Simulation summary

Hf (P63/mmc), Cl migration by the interstitial mechanism, in the fastest direction, within the (001) plane / RPBE + harmonic transition-state theory on rescaled r2SCAN geometries and vibrations (remark: not checked against measurements) / log10 of the diffusivity in m²/s (100 °C): -31.4 / log10 of the diffusivity in m²/s (400 °C): -20.0 / log10 of the diffusivity in m²/s (800 °C): -14.7 / activation energy of diffusion (Arrhenius slope at 400 °C): 1.90 eV / log10 of the diffusion prefactor D0 in m²/s (400 °C): -5.8
cubic platinum (Pt) (Fm-3m), freestanding 0.68 nm (111) film, 3 atomic planes, ordered array of 7.5 Cl adatoms per nm² on the upper surface / PBEsol (remark: this method missed its lab check on elements' work functions) / work function (mean of the top and bottom faces): 5.64 eV
bare Si(100), with buckled dimers (p(2×2)), one impact of a neutral 25 eV Br atom, incident along the normal, aimed at a point 0.1 Å from the highest Si atom, on a line that passes 0.10 Å from Si at the top and 1.82 Å from Si 1.4 Å below the top, slab at 0 K, depths below the host's highest atom, negative above it / r2SCAN molecular dynamics (remark: one trajectory, not a mean) / distance from the projectile to its nearest atom (at 66.2 fs): 2.73 Å / distance from the projectile to its nearest atom (at 102.8 fs): 2.35 Å / distance from the projectile to its nearest atom (at 210.7 fs): 2.35 Å / distance from the projectile to its nearest atom (at 314 fs): 2.69 Å / distance from the projectile to its nearest atom (at 395 fs): 2.31 Å
orthorhombic hafnium disilicide (HfSi2) (Cmcm), C49-type, c < a < b, shear on the (010) plane in the [100] direction, all other stresses relaxed / r2SCAN / strain energy (at 21% shear strain): 211.8 meV/atom / strain energy (at 22.8% shear strain): 238.8 meV/atom
non-crystalline In–Ga–Zn oxide with [In]:[Ga]:[Zn] = 1:3:6, Zn atom (bonded to 4 O; to 5 O without the defect; 2.22 Å from the defect) at interstitial H (charge +1; as a hydroxyl; nearest metals Zn at 2.2 Å, Zn at 2.4 Å, Ga at 2.4 Å, In at 2.7 Å and Zn at 2.8 Å) / HSE06 on r2SCAN geometries (remark: such values missed their lab check; a learned potential made the glass) / quadrupole coupling C_Q of ⁶⁷Zn: 18.0 MHz
glassy GeSe2, reaction Ge-Se + HF → Ge-F + H-Se of one molecule with one Ge-Se bond, site selected as typical, Ge–Se distance 2.41 Å, first shell of 4 Se for the attacked Ge and 2 Ge for the leaving Se, Ge–Se–Ge = 103° / r2SCAN+rVV10 (remark: a learned potential made the glass; includes a lasting rearrangement of the glass) / zero-point correction to the energy of the molecule beside the bond before it reacts (relative to the free gas and the empty glass): 0.05 eV / zero-point correction to the reaction energy (from the free gas and the empty glass): 0.01 eV
α-cristobalite SiO2(101) surface with 4.9 single silanol groups per nm², C atom (in C6H18ClInSbSi2; bonded to 3 H and Si; one of 6 alike) of the adsorbed product of the step O-InCl2* + Sb(SiMe3)3 → O-InCl(Sb(SiMe3)2)* + SiMe3Cl (earlier: InCl3 monomer binds at O-H and loses Cl as HCl), adsorption density 0.61 nm⁻² / PBEsol ΔSCF on r2SCAN+rVV10 geometries (remark: its lab check passed, but had no case like this; the product may have lower forms; less sure, as electrons probably drifted into a level that the hole pulls down) / core-level C 1s binding energy (from the vacuum level of the adsorbate-free surface, calibrated to one measured line): 289.81 eV
clean monoclinic HfO2(001) surface, reacted SiH3(NiPr2) (split into C6H16NSi (on Hf and O) and H (on Hf)), adsorption density 0.95 nm⁻² / r2SCAN on r2SCAN+rVV10 geometries (remark: the surface is metastable, as it has a lower form; other products may be lower) / shift of the vacuum level by the adsorbate (relative to the adsorbate-free surface): -0.74 eV
gallium arsenide (GaAs), substitutional Ca impurity at the Ga site (Ca_{Ga}), defect charge of -1 / r2SCAN + T-matrix (remark: not checked against measurements; the defect's scattering is probably a little low; a charged defect's resonance can depend on the cell's size) / lowest resonant phonon-scattering frequency (sharp or broad, from the scattering phase shifts): 1.4 THz
Si3H8* dissociation to SiH3SiH2SiH2* + H* on the (10-12) face of Si-terminated TaSi2 carrying 3.9 N(CH3)2 per nm², surface cell area 1.53 nm² / harmonic transition-state theory on rev-vdW-DF2 (remark: this method missed its lab check on clean surfaces' barriers; the surface itself rearranges; the layer rearranges into a higher form than its reference, and a lower one may exist; any barrier to entering the layer is left out) / log10 of the reaction probability per collision from the gas (300 °C, if the layer doesn't block it): -6.7
H_i defect in amorphous In-Ga-Zn oxide, cation ratio In:Ga:Zn = 2:1:3, mean over 5 sites with 1 In + 1 Zn around the site, Fermi level at the conduction band minimum, against ½H2 / HSE06 (remark: a learned potential made the glass; not checked against measurements) / formation energy (charge -1, counting only the hydride at -1): 1.09 eV
NbAl3 (I4/mmm), S trapped at a vacancy of Al, the lowest of the inequivalent Al sites, S next to 4 Nb and 8 Al / r2SCAN / shortest S-Nb distance: 2.64 Å / shortest S-Al distance: 2.72 Å / distance of S from the nearest ideal Al site (a vacated one): 0.28 Å
elementary step CH3CH2OH* → CH2CH2OH* + H* on CH2CHCH2-covered Mo(110) with 2.7 preadsorbed CH2CHCH2 per nm², surface cell area 1.12 nm² / optB88-vdW//rev-vdW-DF2 (remark: the same calculation in rev-vdW-DF2 missed its lab check on clean surfaces' barriers) / activation barrier from the adsorbed reactant: 0.77 eV / reverse activation barrier from the separately adsorbed products: 1.05 eV / energy of the transition state less that on the clean surface, both relative to the gas: 0.25 eV
TaBr5 adsorbed on H-precovered (17.2 nm⁻²) Al-terminated Al3Ta(110), surface cell area 1.4 nm² / RPBE//rev-vdW-DF2 (remark: the same calculation in rev-vdW-DF2 missed its lab check on clean surfaces; the surface itself rearranges; the layer rearranges into a higher form than its reference, and a lower one may exist; it may split as it lands; the search may have missed a lower arrangement of the layer; may include a further rebuilding of the surface) / adsorption energy (negative if bound): 0.21 eV / change in adsorption energy from the clean surface (positive if weaker): 1.14 eV
O vacancy near the interface of amorphous Al2O3 on monolayer MoS2, 1.5 Å deep in a-Al2O3, measured from interface 1 / HISS (remark: one site in one model; shallow levels aren't counted; includes a wider rearrangement of the stack; a lower structure may be missing) / stable charge across the gap of monolayer MoS2: 2 e
(001)Si/HfSiO4 structure, O atom (bonded to 2 Hf at 1.92 to 1.93 Å with an angle of 135°; 1.2 Å from the defect's centre; 2.5 Å into the amorphous HfSiO4 from the interface) at an O vacancy (charge 0; 2.8 Å into the amorphous HfSiO4 from the interface) in a stack / HSE06 ΔSCF (remark: atoms' shifts narrowly missed their lab check; one small model of the interface; includes a wider rearrangement of the stack; atoms move off their sites) / core-level O 1s binding-energy shift (relative to the mean line inside the amorphous HfSiO4 without the defect): -1.25 eV